Computed values

Task: estimate the r²SCAN result for the (112̄0) face of Lu₂Ni₉Sc (R3m, #160).
Answer: workfunction 4.0 eV

Task: estimate the r²SCAN result for the copper interstitial (Cuᵢ) in BiO₃Sr (P2₁/c, #14).
Answer: lattice volume expansion due to a single copper interstitial 21.7 Å³

Task: estimate the r2SCAN+rVV10 result for the (112̄2) face of Tc₃Th₅ (P6₃/mcm, #193).
Answer: workfunction 3.2 eV

Q: What does r2SCAN+rVV10 give for Ag₃Ge₅P₆ (I4̄3m, #217)?
A: The calculated E_g^dir is 0.69 eV.
Measurements on it find a band gap of 0.76 eV (single crystal, p-type).